crystal & symmetry & case & theory & result \\
\hline
Zr3Rh2NiGa3 & P-62m & - & PBEsol+DMFT & maximum long-time d-shell magnetic moment in the paramagnetic phase 0.043 Bohr magnetons; maximum equal-time d-shell moment 1.231 Bohr magnetons; quasiparticle mass enhancement 1.053 \\
Re$_{2}$S$_{3}$Te & P$\bar{1}$ & I at the S position (I$_{\mathrm{S}}$) (site 2 of 3), 1 out of 18 & rVV10 & substitution energy 2.17 eV \\
CoSI & C2/m & sheet, 2 layers & rev-vdW-DF2 & valence band maximum below the vacuum level 5.09 eV \\
Al$_{6}$MoNb & C2/m & - & PBEsol & mean atomic volume 15.3 A^3/atom \\